r²SCAN+rVV10 predicts that Sr₅Nb₃O₁₂F [P6₃/m, No. 176] has an enthalpy of formation of -3.26 eV per atom.
r²SCAN predicts that La3Ir2O10 [C2/m] has an enthalpy of formation of -2.32 eV per atom.